Calculated properties

DFT-PBE run on Ti3CN2 [P-3m1] finished: a-axis lattice constant = 3.023 Å, c lattice constant = 7.411 Å
PBE+D3(BJ) run on Sb2S3 [R-3m], sheet, 2 layers finished: average nearest-neighbour interatomic distance = 2.704 Å, thickness between the outermost atoms = 15.58 Å, average interlayer spacing = 9.089 Å